DFT results

[HISS] a regular As-As bond with added H near the interface of Al2O3 on As-terminated GaAs(001), 1.0 Å into the GaAs from interface 1, the upper As-terminated (001) face of GaAs against Al2O3 (remark: one site in one model; a metastable level in HSE06; includes a wider rearrangement of the stack; the same calculation in HSE06 missed its lab check): E(+1/0) − EV, with EV of GaAs = 0.50 eV